Computed values

At the DFT-PBEsol level, Mo3 V2 [Fmmm, no. 69] shows an electronic DOS in a window of about ±0.4 eV centered on the Fermi energy of 0.641 states/eV per atom and a highest zone-center phonon frequency of the computed cell of 306.6 cm^-1. At the PET-OMAD-S (machine-learned potential) level, Ca1 Cu4 In1 [F-43m, no. 216] shows an atomic volume of 15.2 Å³/atom.